First-principles data

Crystal & Case & Functional & Remark & net magnetic moment (spin only) in charge state +3 [μB] & Shortest bond length of the N atom, to O, charge state +3 [Å] & Q(N) from IAO analysis, charge state +3 [e] \\
\hline
N on O's site near the interface of SiO2 on the polar faces of Al0.25Ga0.75N & 1.1 Å into the amorphous SiO2 from interface 1, the metal face, (0001), of Al0.25Ga0.75N against SiO2, at a site bonded to 1 Al + 1 Si & HSE06 & one site in one model & 0.00 & 1.207 & -0.10 \\